First-principles data

r2SCAN predicts that interstitial C at the coincidence interface of B20 CoSi(001) with TiN(001) (most stable interstitial site, one solute atom per 0.77 nm², matched at 4:9 surface cells, rotated by 0°, TiN strained by -2.4% and -2.4%) (remark: not checked against measurements; an idealized interface, with no sites tried inside the TiN; r2SCAN probably overstates its magnetism; the host has moments that may be an artifact; the interface was relaxed in a higher electronic state) has a segregation energy, E_seg, with the solute at an interstitial site in bulk CoSi as reference (negative for attraction) of -3.05 eV.